Computed values

Ag2CuIn4(110) [C2/m] (12.2 Å film) was studied in HSE12s, where its WF equals 4.04 eV. Within r2SCAN+SOC, IrPdSr4(001) [C2/c] (12.8 Å film) is found to have a WF of 2.49 eV. AlGaMg4Pd2(11-20) [P-6m2] (6.6 Å film) was studied in HSE06, where its WF equals 4.02 eV. Within PBEsol, the (110) surface of Hf4TiN5 [I4/m] (14.9 Å film) is found to have a WF of 2.77 eV. Pd5V4(001) [I4/mmm] (7.4 Å film) was studied in HSE06, where its WF equals 4.29 eV. GaRhY(010) [Pnma] (6.4 Å film) was studied in LDA, where its WF equals 3.51 eV. Within HSE06, Ge2Rh5Si(100) [Pbam] (5.4 Å film) is found to have a WF of 4.56 eV. Within PBEsol, a zirconium atom occupying a scandium lattice site in a sheet of scandium oxybromide (ScOBr) (1 in 8) (remark: doubtful) is found to have a WF of 3.69 eV. Within HSE06, the (10-10) surface of Y2SnN [P63/mmc] (15.1 Å film) is found to have a WF of 3.32 eV. GeIn4S3(100) [I4/mmm] (8.4 Å film) was studied in r2SCAN, where its WF equals 4.15 eV. Within AM05, the (110) surface of Ta5Fe [P4/mmm] (9.0 Å film) is found to have a WF of 4.18 eV. The (010) surface of PdZn5 [Cmmm] (5.8 Å film) was studied in PBEsol, where its WF equals 4.44 eV. Within PBEsol, a (11-20) thin film of BaCu2Si2Sr (about 8 Å thick, with Cs for the outermost Ba) is found to have a WF of 2.96 eV. CaGeTa(101) [P4/nmm] (10.8 Å film) was studied in AM05, where its WF equals 1.74 eV. Within HSE06, Al2B2Fe2Pd(100) [Cmmm] (5.8 Å film) (remark: doubtful) is found to have a WF of 4.27 eV. Co3Ti(0001) [P6_3/mmc] (6.2 Å film) was studied in PBEsol+SOC, where its WF equals 4.90 eV. IrMg2Zn2(001) [C2/c] (13.2 Å film) was studied in BLYP, where its WF equals 2.96 eV. Within TM, Cu2NiSn4(001) [C2/m] (10.3 Å film) is found to have a WF of 4.32 eV. The (111) surface of Hf2Ru6C [Fm-3m] (13.7 Å film) was studied in HSE06, where its WF equals 4.51 eV. Within PBEsol, orthorhombic CuO2Sr(100) (8.9 Å film) is found to have a WF of 2.62 eV. Within N12, AuCu2(110) [I4/mmm] (6.5 Å film) is found to have a WF of 4.53 eV. Within TM, InSn2(001) [I4/mmm] (7.4 Å film) is found to have a WF of 4.02 eV. Within HSE06, Ta2Ti(110) [I4/mmm] (7.0 Å film) is found to have a WF of 4.93 eV. Within PBEsol, the (11-20) surface of ScSe [P-6m2] (5.4 Å film) is found to have a WF of 3.32 eV. OTi12Zr6(11-20) [R-3m] (9.0 Å film) was studied in HSE06, where its WF equals 3.15 eV. A (100) thin film of La4Pt4Sr (about 10 Å thick (on the ordered crystal's own axes), with Sc for the outermost La) was studied in HSE06, where its WF equals 3.16 eV. Within r2SCAN, the (100) surface of Sc5HfN4 [C2/m] (6.7 Å film) is found to have a WF of 2.64 eV. Within HSE06, AuCaLaPd(110) [F-43m] (12.7 Å film) is found to have a WF of 2.66 eV. A two-dimensional crystal of Nb2PdS2Se4 [C2/m] (1 layer) was studied in r2SCAN, where its WF equals 5.45 eV. A (0001) thin film of AuCo2Sc4 (about 14 Å thick (on the ordered crystal's own axes)) was studied in LDA, where its WF equals 2.92 eV. AgCu2Mg(100) [I-4m2] (9.6 Å film) was studied in r2SCAN+D4, where its WF equals 3.97 eV. Within PBEsol, a (110) film of YAu2In (about 7 Å thick, with Cu for the outermost Au) is found to have a WF of 3.74 eV.